First-principles data

- (110) Co8Si surface (space group I4/mmm, no. 139), d_slab = 15.6 Å: DFT (r2SCAN) magnetic moment per atom 1.55 Bohr magnetons per atom
- InAl2NP2 (space group I-4m2, no. 119): DFT (LDA) calculated energy gap between occupied and unoccupied states 0.187 eV
- (10-10) Y3PtPd2In3 surface (space group P-62m, no. 189), d_slab = 19.7 Å: hybrid DFT (HSE06) electron work function 3.36 eV
- Sc4Sb3Te (space group Cmmm), neutral B interstitial, 32-atom cell: r2SCAN+SOC density of states within about 0.4 eV of the Fermi energy 0.379 states/eV per atom
- caesium uranate (space group I4/mmm, no. 139): MACE-MPA-0 (machine-learned potential) cell volume per atom 21.7 Å^3/atom
- In2HfSiO7 (space group Cm, no. 8): DFT (PBEsol) calculated electronic band gap 2.72 eV
- IrF4 (space group Fdd2), (010) surface, 16.7 Å film: DFT (PBEsol) magnetic moment per atom 0.31 Bohr magnetons per atom
- 6H-Ba4Ta2O9 (space group P63/m, no. 176), Lu_Ba defect (site 3 of 3), 1 out of 8: DFT (PBEsol) ΔE_sub 0.57 eV
- Zr3TiN4 (space group I4/mmm, no. 139): DFT (r2SCAN) unit-cell parameter a 4.521 Å, c lattice constant 9.006 Å
- cadmium indium oxide (space group I41/amd, no. 141), Sn_Cd defect, 1 out of 4: DFT (r2SCAN) unit-cell parameter a 6.539 Å, c lattice constant 9.237 Å, avg. dopant–NN distance (4 neighbors) 2.231 Å, volumetric strain based on volume per atom 1.419 %
- Mg5Pt6Al (space group Immm, no. 71), V_Mg^0 defect (site 1 of 3), 24-atom cell, μi = μi(pure element): SCAN+rVV10 (remark: doubtful: it includes the strain energy of another functional's geometry) energy of formation 2.93 eV
- Sc3TiN4 (space group Cmmm, no. 65), V_Sc^0 defect (site 1 of 2), 32-atom cell, μi = μi(pure element): DFT (LDA) (remark: doubtful: it includes the strain energy of another functional's geometry) energy of formation 5.79 eV
- LaAl4 (space group Immm, no. 71), Hf_La defect, 1 out of 5: hybrid DFT (HSE06) density of states within about 0.4 eV of the Fermi energy 0.432 states/eV per atom
- Sc4IrZn3 (space group P4/mmm, no. 123), V_Zn^0 defect (site 1 of 3), 32-atom cell, μi = μi(pure element): DFT (PBEsol) energy of formation 1.50 eV
- delafossite silver aluminium oxide (space group R-3m, no. 166), S_O defect, 1 out of 26: MACE-MPA-0 (machine-learned potential) ΔE_sub 3.59 eV
- Ca2SnSe4 (space group Pbam), (010) surface, 11.7 Å film: HSEsol VBM depth below vacuum 5.65 eV